Computed values

a shorted capacitor of polar (Pca21) Hf0.5Zr0.5O2 (001) between W(110) electrodes, 8 cation planes thick, ordered alloy, bcc W strained to fit the film, abrupt single-domain model, polarization counted from cubic fluorite, with Hf in place of all the outermost cations at its top interface, polarized away from the top interface, planes counted from the interface that the polarization points away from
functional: r2SCAN+rVV10
remark: not checked against measurements
out-of-plane polar displacement of cations relative to anions in cation layer 2: 0.29 angstrom
out-of-plane polar displacement of cations relative to anions in cation layer 3: 0.31 angstrom
out-of-plane polar displacement of cations relative to anions in cation layer 4: 0.31 angstrom
out-of-plane polar displacement of cations relative to anions in cation layer 5: 0.31 angstrom
out-of-plane polar displacement of cations relative to anions in cation layer 6: 0.32 angstrom
out-of-plane polar displacement of cations relative to anions in cation layer 7: 0.32 angstrom

TiN/o-Hf₀.₅Zr₀.₅O₂/TiN stack in short circuit ((001)-oriented Pca2_1 film, Ti-terminated (111) electrodes), 8 cation planes thick, ordered alloy, rock-salt TiN strained to fit the film, single domain, polarization counted from cubic fluorite, with Al in place of all the outermost cations and 1/2 O removed for each outermost cation at its top interface, polarized away from the top interface, planes counted from the interface that the polarization points away from
functional: r2SCAN+rVV10
remark: not checked against measurements; the film became distorted at an interface
out-of-plane polar displacement of cations relative to anions in cation layer 2: 0.26 angstrom
out-of-plane polar displacement of cations relative to anions in cation layer 3: 0.22 angstrom
out-of-plane polar displacement of cations relative to anions in cation layer 4: 0.24 angstrom
out-of-plane polar displacement of cations relative to anions in cation layer 5: 0.23 angstrom
out-of-plane polar displacement of cations relative to anions in cation layer 6: 0.23 angstrom
out-of-plane polar displacement of cations relative to anions in cation layer 7: 0.16 angstrom